First-principles data

crystal & functional & remark & dissociation energy at 0 K [eV] \\
\hline
gas-phase dissociation AlMe2(SiMe3)⁻ → AlMe2⁻ + SiMe3 & ωB97M-V//ωB97X-D3(BJ) & not checked against measurements & 2.29 \\
gas-phase dissociation PH2(OSiMe3)⁻ → PH2⁻ + OSiMe3 & ωB97M-V//ωB97X-D3(BJ) & not checked against measurements; the ion is at best metastable & 2.19 \\
gas-phase dissociation RhCp(C2H4)(CO)⁻ → RhCp(C2H4)⁻ + CO & ωB97M-V//ωB97X-D3(BJ) & not checked against measurements; far from the other functionals & 1.01 \\
gas-phase dissociation GeF4(NH3)⁺ (in loosely held pieces) → GeF4⁺ + NH3 & ωB97M-V//ωB97X-D3(BJ) & not checked against measurements & 4.98 \\
ZnF + I⁺ dissociation channel of isolated ZnFI⁺ & ωB97M-V//ωB97X-D3(BJ) & not checked against measurements & 3.42 \\
gas-phase dissociation Ta(NtBu)Cl3⁺ → TaCl3⁺ + NtBu & ωB97M-V//ωB97X-D3(BJ) & not checked against measurements & 4.64 \\
fragmentation of gaseous AlF₂(NH₂)⁺ to AlF(NH₂)⁺ and a neutral F atom & ωB97M-V//ωB97X-D3(BJ) & not checked against measurements & 4.08 \\
gas-phase dissociation MoCl4(NEtMe)⁺ → MoCl4⁺ + NEtMe & ωB97M-V//ωB97X-D3(BJ) & not checked against measurements; the ion is at best metastable & 2.18 \\
the gas-phase dissociation Mn(OAc)2⁻ → Mn(OAc)⁻ + OAc & ωB97M-V//ωB97X-D3(BJ) & not checked against measurements; a ground state's spin is unsure & 4.29 \\
the gas-phase dissociation AlCl2(OH2)⁻ (in loosely held pieces) → AlCl(OH2) + Cl⁻ & ωB97M-V//ωB97X-D3(BJ) & not checked against measurements & 1.81 \\
removal of one neutral chlorine atom from gaseous TaOCl⁻ to leave TaO⁻ & ωB97M-V//ωB97X-D3(BJ) & not checked against measurements & 5.41 \\
V(OH)₂ + O⁺ dissociation channel of isolated VO(OH)₂⁺ & ωB97M-V//ωB97X-D3(BJ) & not checked against measurements & 10.56 \\